Calculated properties

r²SCAN ΔSCF on r²SCAN+rVV10 geometries gives a surface W atom (bonded to 10 W, and to O and C of the adsorbate; 0.1 Å above the adsorbate-free surface's top heavy atom; one of 3 alike) beside the adsorbed product of the step Ni(CO)4 → Ni(CO)3* + CO* on bare W(110) surface (coverage 0.88 per nm²) (remark: its lab check passed, but had no case like this; the product may have lower forms) a BE(W 4f7/2) relative to the Fermi edge with single-line experimental calibration of 31.49 eV, a W 4f7/2 chemical shift referenced to the substrate's own W 4f7/2 line of 0.10 eV, a ΔBE_initial(W 4f7/2) vs. substrate peak of 0.26 eV and a final-state component of the W 4f7/2 CLS (referenced to the substrate line) of -0.16 eV.